{"compound": "SnGa2S", "space_group": "I-42d, tetragonal", "method": "PBEsol", "single-crystal elastic constant C44 [GPa]": 33.84, "highest phonon frequency at q = 0 for the cell used in the calculation [cm-1]": 258.6, "Poisson's ratio (Voigt–Reuss–Hill average)": 0.287, "vL (polycrystal) [km/s]": 4.176, "isotropic aggregate VS [km/s]": 2.283, "Debye temperature from elastic constants [K]": 260.3}
{"compound": "GaNaGeO4", "space_group": "I-4, tetragonal", "method": "MACE-MPA-0 (machine-learned potential)", "single-crystal elastic constant C44 [GPa]": 32.64, "Poisson's ratio (Voigt–Reuss–Hill average)": 0.278, "vL (polycrystal) [km/s]": 4.728, "isotropic aggregate VS [km/s]": 2.623, "Debye temperature from elastic constants [K]": 351.9}
{"compound": "Hg3S2Se", "space_group": "P31m, trigonal", "method": "PET-OMat-S (machine-learned potential)", "single-crystal elastic constant C44 [GPa]": 13.29, "Poisson's ratio (Voigt–Reuss–Hill average)": 0.350, "vL (polycrystal) [km/s]": 2.999, "isotropic aggregate VS [km/s]": 1.439, "Debye temperature from elastic constants [K]": 158.1}
{"compound": "Al2CS", "space_group": "I-42d, tetragonal", "method": "PET-OMAD-S (machine-learned potential)", "single-crystal elastic constant C44 [GPa]": 93.00, "Poisson's ratio (Voigt–Reuss–Hill average)": 0.257, "vL (polycrystal) [km/s]": 8.642, "isotropic aggregate VS [km/s]": 4.944, "Debye temperature from elastic constants [K]": 660.5}
{"compound": "AgHfMg4", "space_group": "P4/mmm, tetragonal", "method": "PET-MAD-S 1.6 (machine-learned potential)", "single-crystal elastic constant C44 [GPa]": 54.57, "Poisson's ratio (Voigt–Reuss–Hill average)": 0.306, "vL (polycrystal) [km/s]": 4.044, "isotropic aggregate VS [km/s]": 2.138, "Debye temperature from elastic constants [K]": 259.7}
{"compound": "Rb3AuC4N4", "space_group": "R3c", "method": "PET-OMat-S (machine-learned potential)", "single-crystal elastic constant C44 [GPa]": 3.96, "Poisson's ratio (Voigt–Reuss–Hill average)": 0.394, "vL (polycrystal) [km/s]": 2.579, "isotropic aggregate VS [km/s]": 1.079, "Debye temperature from elastic constants [K]": 127.5}
{"compound": "TlYSSe", "space_group": "P-6m2, hexagonal", "method": "PET-MAD-S 1.6 (machine-learned potential)", "single-crystal elastic constant C44 [GPa]": 20.86, "Poisson's ratio (Voigt–Reuss–Hill average)": 0.257, "vL (polycrystal) [km/s]": 3.517, "isotropic aggregate VS [km/s]": 2.012, "Debye temperature from elastic constants [K]": 220.0}
{"compound": "NbHf2C3", "space_group": "P-3m1, trigonal", "method": "PET-OMat-S (machine-learned potential)", "single-crystal elastic constant C44 [GPa]": 191.4, "Poisson's ratio (Voigt–Reuss–Hill average)": 0.214, "vL (polycrystal) [km/s]": 6.567, "isotropic aggregate VS [km/s]": 3.961, "Debye temperature from elastic constants [K]": 567.7}
{"compound": "PtNaPO4", "space_group": "I4/mcm, tetragonal", "method": "MACE-MPA-0+D3(BJ) (machine-learned potential)", "single-crystal elastic constant C44 [GPa]": 17.46, "highest phonon frequency at q = 0 for the cell used in the calculation [cm-1]": 970.1, "Poisson's ratio (Voigt–Reuss–Hill average)": 0.286, "vL (polycrystal) [km/s]": 3.701, "isotropic aggregate VS [km/s]": 2.025, "Debye temperature from elastic constants [K]": 276.5}
{"compound": "ScMn2Si2", "space_group": "I4/mmm", "method": "MACE-MPA-0 (machine-learned potential)", "single-crystal elastic constant C44 [GPa]": 77.18, "Poisson's ratio (Voigt–Reuss–Hill average)": 0.243}
{"compound": "Sc3Pd2Ga3Si", "space_group": "P-62m", "method": "PBEsol", "single-crystal elastic constant C44 [GPa]": 55.44, "Poisson's ratio (Voigt–Reuss–Hill average)": 0.286, "vL (polycrystal) [km/s]": 5.416, "isotropic aggregate VS [km/s]": 2.967, "Debye temperature from elastic constants [K]": 383.4}
{"compound": "SnZnCuAgTe4", "space_group": "I-4, tetragonal", "method": "LDA", "single-crystal elastic constant C44 [GPa]": 27.57, "Poisson's ratio (Voigt–Reuss–Hill average)": 0.337, "vL (polycrystal) [km/s]": 3.598, "isotropic aggregate VS [km/s]": 1.785, "Debye temperature from elastic constants [K]": 194.0}